Calculated properties

PBEsol run on ordered Hf₀.₅Ti₀.₅S₂ (space group I4̄, #82) finished: computed band gap E_g = 1.6 eV
PBEsol run on ScTa₅ (space group C2/m, #12) finished: elastic Debye temperature θ_D = 250.6 K